Simulation summary

Crystal & Case & Theory & Remark & Zinc 2p core-level binding energy minus its mean value in the film without defects [eV] \\
\hline
a-InGaZnO4 (cooling rate 3 K/ps) & Zn atom (with a share of the trapped electrons; neighbours O at 2.06 and 2.08 Å; nearest metal Zn at 2.53 Å; 1.34 Å from the defect) at an O vacancy holding one H (charge -1; as H on metal; the missing O was bonded to 2 Ga and 2 Zn; nearest metals Zn at 1.3 Å, Zn at 1.6 Å, Ga at 2.3 Å, In at 2.8 Å and Ga at 3.2 Å) & LAK ΔSCF on r2SCAN geometries & not checked against measurements; a learned potential made the glass; it may ionize in a larger cell; metals trap two of the electrons, and in HSE06 such forms are almost never as stable as charge +1; without the cell's charged background, about 0.2 eV higher per unit of positive charge & 0.00 \\